Computed values

Q: What does HSE12 give for orthorhombic CoNi (Pmma) (at 5 GPa)?
A: The electronic DOS in a window of about ±0.2 eV centered on the Fermi energy is 0.374 states/eV per atom, the spin polarisation of the electronic states near the Fermi level is -50.22 % and the maximum local spin moment is 2.182 μ_B.
When CoNi (Fm-3m) at ambient pressure is measured, the ordered moment is 1.8 μB (for Co, neutron diffraction).

Task: estimate the r²SCAN result for hexagonal Cu3Sn (P6_3/mmc) (-2.4% biaxial strain in the (11-20) plane) (remark: doubtful).
Answer: electronic DOS in a window of about ±0.2 eV centered on the Fermi energy 0.266 states/eV per atom

Task: estimate the GGA-PBEsol result for Ti3NbFe (C2/m).
Answer: electronic DOS in a window of about ±0.2 eV centered on the Fermi energy 1.032 states/eV per atom

Task: estimate the GGA-PBEsol result for rhombohedral Ag4MoNi3 (R3m).
Answer: electronic DOS in a window of about ±0.2 eV centered on the Fermi energy 0.976 states/eV per atom, spin polarisation of the electronic states near the Fermi level -38.09 % and maximum local spin moment 0.549 μ_B